Simulation summary

MACE-MPA-0+D3(BJ) (machine-learned potential) predicts that a V(In)^{0} center (site 1 of 4) in In4Ga2P5As (Cm, #8) (vs. pure elements, 36 atoms/cell) has a formation energy E_f of 2.04 eV.
HSE06 predicts that a V(B)^{0} center (3-fold site) in HfNb2B4 (Immm, #71) (vs. pure elements, 35 atoms/cell) (remark: doubtful: it includes the strain energy of another functional's geometry) has a formation energy E_f of 2.91 eV.